Simulation summary

| Compound | Space group | Method | Result |
|---|---|---|---|
| Li2PbHgF8 | C2/m | r²SCAN | electron density of states mass 0.83 m_e; effective density of conduction states at 300 K 1.9e+19 per cm³; distance to the next conduction band 1.98 eV; hole mass 3.1 m_e; hole density of states mass 11 m_e; effective density of valence states at 300 K 8.6e+20 per cm³ |
| FrAlS2 | C2/c | r²SCAN+rVV10 | electron density of states mass 0.30 m_e; effective density of conduction states at 300 K 4.1e+18 per cm³; distance to the next conduction band 0.84 eV; hole mass 2.3 m_e; hole density of states mass 4.3 m_e; effective density of valence states at 300 K 2.3e+20 per cm³ |
| K2HgSnPo4 | I-42m | r²SCAN+rVV10 | electron density of states mass 0.18 m_e; effective density of conduction states at 300 K 1.9e+18 per cm³; distance to the next conduction band 2.21 eV; hole mass 0.48 m_e; hole density of states mass 0.92 m_e; effective density of valence states at 300 K 2.2e+19 per cm³ |
| Ra2CoMoO6 | Fm-3m | r²SCAN+U | electron density of states mass 4.6 m_e; effective density of conduction states at 300 K 2.5e+20 per cm³; distance to the next conduction band of its spin 0.22 eV; hole mass 4.9 m_e; hole density of states mass 8.7 m_e; effective density of valence states at 300 K 6.5e+20 per cm³ |